Calculated properties

With PBEsol, we obtain for KTeOF3 (space group P21) a lattice constant a of 6.029 Å and a lattice constant c of 7.802 Å.
With HSE06, we obtain for the (110) facet of niobium ruthenium germanide (NbRu3Ge2) (space group P4/mmm) (4.2 Å film) a calculated band gap of 0.0 eV.
With r2SCAN, we obtain for Hg substituting for Al (4-fold site) in Ba4CaInAl5 (space group P-6m2) (1 in 20) a substitution energy of -0.1 eV.
Calculations on H_O (next to 1 Ni and 2 W) in wolframite-type NiWO4 (12.5% H) with r2SCAN (remark: not the ground state) yield a lattice constant a of 4.570 Å, a lattice constant b of 5.688 Å, a lattice constant c of 4.877 Å, a mean distance from the doped site to its 3 nearest neighbours of 2.059 Å and a change in volume per atom of -0.339 %.
Calculations on the (100) surface of Sc5SnTe5 (space group C2/m) (6.1 Å film) with vdW-DF-C09 yield a density of states within about 0.2 eV of the Fermi level of 0.629 states/eV per atom.
Calculations on a sheet of Bi2O2BrI with HSEsol yield a calculated widest gap near the Fermi level of 2.182 eV and a calculated gap between filled and empty levels of 2.182 eV.
With r2SCAN, we obtain for intermetallic MgScIr2Ga2(11-20) surface (space group P-3m1) (8.7 Å film) a mean distance to the nearest neighbour of 2.568 Å, a distance between the film's outermost nuclei of 7.059 Å and a shortest distance between two atoms of 2.457 Å.
With r2SCAN, we obtain for intermetallic MgRh2Bi4(10-11) surface (space group R-3m) (3.9 Å film) a work function of 4.3 eV.
Calculations on a (110) film of intermetallic NbVMn2 (about 10 Å thick, with Fe for the outermost Mn) with PBEsol yield a mean distance to the nearest neighbour of 2.451 Å, a height between the outermost atoms of 8.543 Å and a distance from a replaced site to the nearest atom of the rest of the film of 2.351 Å.
Calculations on potassium magnesium cobalt hydride (K2MgCoH6) (space group P-3) with r2SCAN yield a lattice constant a of 5.769 Å and a lattice constant c of 4.820 Å.
With PBEsol, we obtain for Y6MnSn2 (space group P-62m) a lowest optical phonon at the zone centre (negative if imaginary) of 85.46 cm⁻¹.
Calculations on intermetallic Ti3FeIr2 (space group P4/mmm) with PBEsol yield an energy of formation of -0.7 eV/atom.
With WC, we obtain for a neutral S-on-Cu antisite in KCuS (space group P63/mmc) (24-atom cell, from the pure elements) (remark: doubtful: it includes the strain energy of another functional's geometry) a defect formation energy of 0.9 eV.
Calculations on intermetallic TiPd4Al3(11-20) surface (space group R-3m) (10.9 Å film) with WC yield a calculated band gap of 0.0 eV.
Calculations on Bi substituting for Sc in Sc4ZrN4 (space group I4/m) (1 in 16) with OFR2 yield a density of states within about 0.4 eV of the Fermi level of 0.358 states/eV per atom.
With SevenNet-0 (machine-learned potential), we obtain for gadolinium cobalt silicide (GdCo9Si2) (space group I41/amd) an energy of formation of -0.3 eV/atom.